First-principles data

LaY<sub>2</sub>AlC in P4/mmm, neutral V<sub>C</sub>, 40-atom simulation cell, with respect to the elemental phases by HSE (remark: doubtful: it includes the strain energy of another functional's geometry) => formation energy 0.9 eV
HfZrCN in P4mm, neutral N<sub>C</sub> (next to 4 Hf and 2 Zr), supercell of 48 atoms by r²SCAN => near-Fermi-level density of states (DOS, window half-width ≈ 0.4 eV) 0.229 states/eV per atom
SrN6 in Fddd, Si substituting for N (3-fold site), 1 in 36 by PBEsol+D3(BJ) => net spin magnetic moment per cell 1 μB, largest single-site spin moment (m<sub>max</sub>) 0.346 μB
V5Mn6Ga in C2/m, Ta substituting for V (site 2 of 3), 1 in 10 by r²SCAN+rVV10 (remark: doubtful: it includes the strain energy of another functional's geometry) => substitution energy 0.8 eV
NbMoAl<sub>6</sub>(010) slab in C2/m, thickness t = 7.7 Å by r²SCAN => magnetization M 0.0 μB per atom
Nb<sub>4</sub>AlC<sub>2</sub>As in P-6m2 by vdW-DF3-opt1 => near-Fermi-level density of states (DOS, window half-width ≈ 0.4 eV) 0.383 states/eV per atom
Ca<sub>14</sub>Mg<sub>4</sub>SN<sub>11</sub> in P1 by PBEsol+D3(BJ) (remark: doubtful: the run may have ended in a false, metastable or unconverged electronic or spin state) => largest single-site spin moment (m<sub>max</sub>) 0.000 μB
Zr2TaWC4 in P2/m by TASK => near-Fermi-level density of states (DOS, window half-width ≈ 0.4 eV) 0.272 states/eV per atom